Calculated properties

| Formula | Symmetry | Theory | Permittivity at 633 nm (ε1) | Permittivity at 633 nm (ε2) |
|---|---|---|---|---|
| Mg2Ir2Ga | Immm | r2SCAN | -3.9 | 19 |